Simulation summary

With HISS, we obtain for YGe₃ (Cmcm, #63) a volume of 20 Å³ per atom.
Calculations on TiNi₄ (R3̄m, #166) with mBEEF yield a density of states within about 0.4 eV of the Fermi level of 1.082 states/eV per atom, a spin polarisation near the Fermi level of -43.33 % and a largest spin moment on one atom of 0.794 μB.
Calculations on YNi2SiGe (Pma2) (2 + 2 superlattice) with HSE12s yield a density of states within about 0.4 eV of the Fermi level of 0.351 states/eV per atom.
With r²SCAN, we obtain for Y₄Zn₂MgAl (P4/mmm, #123) (SL with (m, n) = (2, 2)) a density of states within about 0.4 eV of the Fermi level of 0.692 states/eV per atom.
Calculations on Al₂SbAs (Cmmm, #65) (SL with (m, n) = (1, 1)) with LDA yield an onset of strong absorption (10 per μm) of 2.268 eV, a reflectance at 589 nm of 38.12 %, a refractive index at 589 nm of 4.211, an extinction coefficient at 589 nm of 0.256, a refractive index at 193 nm of 0.893 and an extinction coefficient at 193 nm of 2.368.
Calculations on LiNbRuPb (F4̄3m, #216) with PBEsol+DMFT yield a largest lasting moment of a d shell in the paramagnet of 0.016 μB and a largest instantaneous moment of a d shell of 1.727 μB.
With r²SCAN, we obtain for Cs₂NiRhS₄ (P2/m, #10) (SL with (m, n) = (1, 1)) a magnetic moment of 0.1 μB per atom.
Calculations on VPd₂ (Immm, #71) with WC yield a density of states within about 0.4 eV of the Fermi level of 0.849 states/eV per atom.